First-principles data

non-crystalline In–Ga–Zn oxide with [In]:[Ga]:[Zn] = 5:1:6, In atom (bonded to 5 O at 2.10 to 2.23 Å), defect-free quenched configuration #7
functional: r²SCAN with semicore states
remark: such values missed their lab check, which had only other elements; a learned potential made the glass
C_Q(¹¹⁵In): 196 MHz